Computed values

With RPBE at r²SCAN's lattice, we obtain for Hᵢ–Be_Ga in zincblende GaAs in F4̄3m (0 charge state, C_3v configuration) a bond length H-As (at the defect, 64-site cell, one k-point) of 1.560 Å and a bond length Be-H (at the defect, 64-site cell, one k-point) of 1.652 Å. With HSE06 at r²SCAN's lattice, we obtain for Hᵢ in cubic AlAs (q = +1, point group Cs, approximately C_3v) a bond length H-As (at the defect, 64-site cell, one k-point) of 1.543 Å.